First-principles data

formula	space group	case	functional	remark	Eb,n (classical, CC diagram, q = -1 before capture) [eV]	Marcus-theory energy barrier to electron capture, initial charge -1 [eV]
monoclinic ZrO2	P21/c, No. 14	platinum replacing zirconium, total magnetic moment 1 μB for q = -1 and 0 μB for q = -2, metastable configuration at q = -2	DFT-r2SCAN	one charge is never the lowest (negative U); such barriers missed their lab check, and real ones can be far lower	0.00	0.00